HSEsol run on Cs₁₅NaPd₈I₁₆Cl₃₂ (C2) finished: heat of formation = -1.22 eV/atom
r2SCAN run on Ti3BO (P21/c) finished: heat of formation = -1.55 eV/atom
r2SCAN run on Y₂(AsO₄)(PO₄) (I-4m2) finished: heat of formation = -2.96 eV/atom
r2SCAN run on Ho₃Cu₃AlSi₂ (Cmc2₁) finished: heat of formation = -0.62 eV/atom
r2SCAN run on ZnAlAsS (R3m) finished: heat of formation = -0.80 eV/atom
r2SCAN run on TiVW₂ (Fm-3m) finished: heat of formation = -0.01 eV/atom
r2SCANh run on Ag₁₀Ru(PO₄)₄F (C2) finished: heat of formation = -1.31 eV/atom
HSE06 run on Ca₃Al₃NbSi₂O₁₄ (P321) finished: heat of formation = -3.12 eV/atom
HSE06 run on Cs₂TlBiO₃ (P2₁3) finished: heat of formation = -1.15 eV/atom
r2SCAN run on Ta₃NbO₄(AsO₄)₄ (P4) finished: heat of formation = -2.19 eV/atom
r2SCAN+D3 run on TiS₃ (P2₁/m) finished: heat of formation = -1.15 eV/atom
r2SCAN run on CoNi₁₂Ga₂Sb (P4/mmm) finished: heat of formation = -0.15 eV/atom